DFT results

r²SCAN run on cadmium mercury zinc selenide Cd4HgZn3Se8 (space group P3m1, no. 156) finished: lattice constant a = 4.201 Å, lattice constant c = 27.84 Å
LDA run on Sc-Pt-Pd compound Sc2PtPd, film with its surfaces parallel to the (110) planes, about 9 Å thick, with Ru for the outermost Pd (remark: doubtful) finished: density of states within about 0.2 eV of the Fermi level = 0.616 states/eV per atom
r²SCAN run on Rh-Cu compound RhCu5 (space group R32, no. 155), neutral missing Rh atom, 24-atom cell finished: mean outward shift of the defect site's first shell of neighbours = -0.041 Å, largest shift of a host atom = 0.052 Å
MACE-MPA-0 (machine-learned potential) run on Ca-Co-Sn compound CaCo2Sn2 (space group I4/mmm, no. 139) finished: volume = 20.0 Å³/atom
r²SCAN run on W-Rh compound WRh3 (space group Pmmn, no. 59), (100) surface, 10.8 Å film finished: work function = 5.09 eV
r²SCAN run on MoCoNi2 (space group I4/mmm), neutral Co-on-Ni antisite, 36-atom cell finished: mean outward shift of the defect site's first shell of neighbours = -0.008 Å, largest shift of a host atom = 0.021 Å
SevenNet-l3i5 (machine-learned potential) run on scandium indium aluminum carbide Sc2InAlC (space group P4/mmm, no. 123) finished: formation energy = -0.51 eV/atom
GGA-PBEsol run on plutonium nickel carbide PuNiC2 (space group Amm2, no. 38), (010) surface, 6.8 Å film finished: work function = 3.86 eV
r2SCAN+rVV10 run on V-Mn-Ru compound V2Mn3Ru3 (space group R3m, no. 160), neutral missing Mn atom (next to 3 Mn, 5 Ru and 6 V), 32-atom cell (remark: doubtful) finished: density of states within about 0.4 eV of the Fermi level = 0.787 states/eV per atom, spin polarisation near the Fermi level = 9.96 %, net spin moment of the cell = 39.95 μB, largest spin moment on one atom = 3.802 μB
GGA-PBEsol run on BaIrPtGa2 (space group P4/nmm), (100) surface, 10.9 Å film finished: surface energy = 1.11 J/m2
GGA-PBEsol run on strontium lead telluride SrPbTe2 (space group P-31m, no. 162) finished: elastic Debye temperature = 171.3 K
SevenNet-l3i5 (machine-learned potential) run on strontium titanium fluoride SrTiF5 (space group C2/c, no. 15), Zr incorporated on the Ti sublattice, 1 in 4 finished: substitution energy = -0.22 eV